First-principles data

| Compound | Symmetry | System | Method | Near-Fermi-level density of states (DOS, window half-width ≈ 0.4 eV) [states/eV per atom] |
|---|---|---|---|---|
| Ag3Al | C2/c | neutral Al-on-Ag antisite (next to 9 Ag and 3 Al), 32-atom cell | PBEsol | 0.271 |
| Ba2SrCa | F-43m | neutral Ba-on-Sr antisite, 32-atom cell | LDA | 1.253 |